{"formula": "monoclinic As4SeS3Br4", "sg": "Cm", "xc": "r²SCAN+D3(BJ)", "remark": "doubtful: the cell and its end members may not have kept one structure", "ΔH_mix relative to AsSBr (P21/m) and AsSeBr (P21/m) [meV atom⁻¹]": -2.001}
{"formula": "monoclinic As2SeSBr2", "sg": "Pm", "xc": "DFT (PBEsol)", "remark": "doubtful: it includes the strain energy of another functional's geometry", "ΔH_mix relative to AsSBr (P21/m) and AsSeBr (P21/m) [meV atom⁻¹]": 1.761}